DFT results

Q: What does r2SCAN give for MoCu5 in P2/m?
A: The reflectance R at λ = 589 nm is 51.67 %, the refractive index at a wavelength of 589 nm is 3.552, the imaginary refractive index (589 nm) is 2.945, the refractive index at a wavelength of 193 nm is 1.522 and the imaginary refractive index (193 nm) is 1.842.

Q: What does HSE06 give for the neutral v_Bi defect in monoclinic Sr2HgPBi in P2_1/m (30 atoms per supercell, pure elements as reference) (remark: doubtful: it includes the strain energy of another functional's geometry)?
A: The ΔEf is 1.75 eV.

Task: estimate the r2SCAN result for triclinic ordered Cd0.5Mg0.25Zn0.25O in P1.
Answer: V/N 13.9 Å3/atom

Q: What does r2SCAN give for the As_Si defect in orthorhombic Ba2Ga3Si in Fmmm (substituted fraction x = 1/4)?
A: The electronic DOS in a window of about ±0.4 eV centered on the Fermi energy is 0.381 states/eV per atom.